Cu(CH3C(CH2)CH3) adsorbed on Al-terminated θ-CuAl2(001) by rev-vdW-DF2 → net atoms-in-molecules (AIM) charge of the adsorbate -0.57 e, work-function difference between the surface with and without the adsorbate, one adsorbate per 1.46 nm² -0.40 eV, highest adsorbate normal-mode frequency (harmonic approximation) 3112 cm-1
HNMe2 adsorbed on fluorinated rutile SnO2(110), with 4.7 terminal F and 4.7 bridging F per nm², coverage 0.78 per nm², intact by r²SCAN+rVV10 (remark: the gap nearly closes, so it's sensitive to the cell and method) → net QTAIM charge of the adsorbate 0.73 e, E_vac(after adsorption) − E_vac(before adsorption) -2.39 eV, absolute Hirshfeld spin moment of the adsorbate 0.75 Bohr magnetons
tricarbonyl(1,3-cyclohexadiene)ruthenium adsorbed on β-Si3N4(0001) with 6.0 F and 6.0 NH per nm², associative (non-dissociative) adsorption at 0.67 nm⁻² by r²SCAN+rVV10 → net QTAIM charge of the adsorbate 0.02 e, E_vac(after adsorption) − E_vac(before adsorption) -0.19 eV
star-C4 adsorbed on Ir(111), star-C4: three bare carbon atoms around a fourth by rev-vdW-DF2 → net atoms-in-molecules (AIM) charge of the adsorbate -1.05 e, work-function difference between the surface with and without the adsorbate, one adsorbate per 1.03 nm² -0.04 eV, highest adsorbate normal-mode frequency (harmonic approximation) 898 cm-1
C2 adsorbate on Co(0001) by rev-vdW-DF2 → net atoms-in-molecules (AIM) charge of the adsorbate -1.03 e, work-function difference between the surface with and without the adsorbate, one adsorbate per 0.85 nm² 0.22 eV, highest adsorbate normal-mode frequency (harmonic approximation) 1378 cm-1
H(ads) on bare Ti(0001), atomic adsorption, θ = 0.84 nm⁻² by r²SCAN+rVV10 (remark: the slab's magnetism is unchecked; the slab's magnetism is probably much exaggerated; some Bader basins are ill defined) → net QTAIM charge of the adsorbate -0.71 e
benzene adsorbed on amorphous SiO2 with 4.1 Si-CH3 per nm², associative (non-dissociative) adsorption at 0.69 nm⁻² by r²SCAN+rVV10 (remark: one small patch, and a learned potential made the glass) → net QTAIM charge of the adsorbate 0.03 e, E_vac(after adsorption) − E_vac(before adsorption) 0.01 eV
SiH3(NiPr2) adsorbed on Ge(100)-(2×1), with one H on each dimer atom, coverage 0.78 per nm², intact by r²SCAN+rVV10 → net QTAIM charge of the adsorbate -0.01 e, E_vac(after adsorption) − E_vac(before adsorption) -0.11 eV
CH₃C(CH₃)CH₃ adsorbed on TiN(100) exposing both N and Ti atoms by rev-vdW-DF2 → net atoms-in-molecules (AIM) charge of the adsorbate -0.56 e, work-function difference between the surface with and without the adsorbate, one adsorbate per 1.07 nm² 0.45 eV, highest adsorbate normal-mode frequency (harmonic approximation) 2970 cm-1
Hf(OMe)4 adsorbed on bare Ru(0001), associative (non-dissociative) adsorption at 0.99 nm⁻² by r²SCAN+rVV10 → net QTAIM charge of the adsorbate -0.17 e, work function change upon adsorption -1.28 eV
Ta((CH₃)₃CN)* on Al-terminated Al₃Ta(110) by rev-vdW-DF2 → net atoms-in-molecules (AIM) charge of the adsorbate -0.84 e, work-function difference between the surface with and without the adsorbate, one adsorbate per 1.4 nm² -0.20 eV, highest adsorbate normal-mode frequency (harmonic approximation) 3009 cm-1
atomic Si adsorbed on Co/Si-terminated CoSi(100) precovered with 7.7 O per nm², periodic surface cell of 1.17 square nanometres by rev-vdW-DF2 (remark: the layer rearranges into a lower form than its reference; the layer has a lower arrangement that the search missed) → net atoms-in-molecules (AIM) charge of the adsorbate 0.41 e, adsorption-induced work function change -0.07 eV, highest adsorbate normal-mode frequency (harmonic approximation) 314 cm-1
N2H4 adsorbed on amorphous Al2O3 with 7.2 F per nm², coverage 0.90 per nm², intact by r²SCAN+rVV10 (remark: one small patch, and a learned potential made the glass; the surface is metastable, as it has a lower form) → net QTAIM charge of the adsorbate 0.05 e, E_vac(after adsorption) − E_vac(before adsorption) -1.10 eV
NH₂ adsorbed on bare hexagonal La₂O₃(0001), associative (non-dissociative) adsorption at 0.83 nm⁻² by r²SCAN+rVV10 → net QTAIM charge of the adsorbate -0.11 e, E_vac(after adsorption) − E_vac(before adsorption) -0.20 eV, absolute Hirshfeld spin moment of the adsorbate 0.79 Bohr magnetons
SiMe3Cl adsorbed on bare θ-TaN(0001), ending in Ta, associative (non-dissociative) adsorption at 1.12 nm⁻² by r²SCAN+rVV10 (remark: the surface is metastable, as it has a lower form; at best metastable, as a reacted form is lower in r2SCAN+rVV10) → net QTAIM charge of the adsorbate -0.15 e, work function change upon adsorption -2.25 eV
atomic H adsorbed on Mo(110), with half a layer of O in threefold hollows (2×1), coverage 0.89 per nm² by r²SCAN+rVV10 → net QTAIM charge of the adsorbate -0.43 e, work function change upon adsorption 0.05 eV, absolute Hirshfeld spin moment of the adsorbate 0.00 Bohr magnetons